Calculated properties

compound	space group	theory	result
Ni-Cu-In compound Ni3Cu3In2	Pmmm	r²SCAN	Im ε_inter at ħω = 0.5 eV 85; Im ε_inter at ħω = 0.75 eV 43; Im ε_inter at ħω = 1 eV 32; Im ε_inter at ħω = 1.25 eV 25; Im ε_inter at ħω = 1.5 eV 18; Im ε_inter at ħω = 2 eV 15
Mg-Ag-Al compound Mg2Ag2Al	Immm	r²SCAN	Im ε_inter at ħω = 3 eV 10; Im ε_inter at ħω = 5 eV 2.3
Ca-La-Pd-Ga compound CaLaPdGa	F-43m	r²SCAN	Im ε_inter at ħω = 0.5 eV 55; Im ε_inter at ħω = 0.75 eV 18; Im ε_inter at ħω = 1 eV 14; Im ε_inter at ħω = 1.25 eV 11; Im ε_inter at ħω = 1.5 eV 9.7; Im ε_inter at ħω = 2 eV 13
LaScIr2Al	I-4m2	r²SCAN	Im ε_inter at ħω = 3 eV 16; Im ε_inter at ħω = 5 eV 7.6
Ba-La-Pd compound BaLaPd4	F-43m	r²SCAN	Im ε_inter at ħω = 3 eV 17; Im ε_inter at ħω = 5 eV 7.6
Hf3CuAl3Ge2 (hafnium copper aluminum germanide)	P-62m	r²SCAN	Im ε_inter at ħω = 3 eV 19; Im ε_inter at ħω = 5 eV 11
Hf-Mo-Be compound HfMo2Be9	R-3m	r²SCAN	Im ε_inter at ħω = 3 eV 20; Im ε_inter at ħω = 5 eV 7.8
Y-Mn-Al compound Y2MnAl3	R-3m	r²SCAN	Im ε_inter at ħω = 3 eV 11; Im ε_inter at ħω = 5 eV 11
IrPd2Zn8	Immm	r²SCAN	Im ε_inter at ħω = 0.5 eV 43; Im ε_inter at ħω = 0.75 eV 37; Im ε_inter at ħω = 1 eV 30; Im ε_inter at ħω = 1.25 eV 21; Im ε_inter at ħω = 1.5 eV 17; Im ε_inter at ħω = 2 eV 18
ZnTi4SbN2	P-6m2	r²SCAN	Im ε_inter at ħω = 3 eV 10; Im ε_inter at ħω = 5 eV 12
TiTaSe4 (titanium tantalum selenide)	P2/m	r²SCAN+rVV10	Im ε_inter at ħω = 0.5 eV 17; Im ε_inter at ħω = 0.75 eV 11; Im ε_inter at ħω = 1 eV 9.8; Im ε_inter at ħω = 1.25 eV 13; Im ε_inter at ħω = 1.5 eV 14; Im ε_inter at ħω = 2 eV 5.4
Ca4Sr2As3F2	I4/mmm	r²SCAN	Im ε_inter at ħω = 3 eV 6.5; Im ε_inter at ħω = 5 eV 7.6
Sr-Mg-Ag-Ga compound SrMgAg2Ga	Imm2	r²SCAN	Im ε_inter at ħω = 3 eV 4.9; Im ε_inter at ħω = 5 eV 4.0
CoAuTe2 (cobalt gold telluride)	R-3m	r²SCAN	Im ε_inter at ħω = 0.5 eV 0.77; Im ε_inter at ħω = 0.75 eV 0.03; Im ε_inter at ħω = 1 eV 1.9; Im ε_inter at ħω = 1.25 eV 12; Im ε_inter at ħω = 1.5 eV 14; Im ε_inter at ħω = 2 eV 15
Mg-Au-Zn compound MgAu5Zn	P4/mmm	r²SCAN	Im ε_inter at ħω = 0.5 eV 72; Im ε_inter at ħω = 0.75 eV 38; Im ε_inter at ħω = 1 eV 28; Im ε_inter at ħω = 1.25 eV 19; Im ε_inter at ħω = 1.5 eV 12; Im ε_inter at ħω = 2 eV 6.6
Mg-Ir compound Mg2Ir	I4/mmm	r²SCAN	Im ε_inter at ħω = 0.5 eV 3.8; Im ε_inter at ħω = 0.75 eV 5.5; Im ε_inter at ħω = 1 eV 13; Im ε_inter at ħω = 1.25 eV 21; Im ε_inter at ħω = 1.5 eV 26; Im ε_inter at ħω = 2 eV 14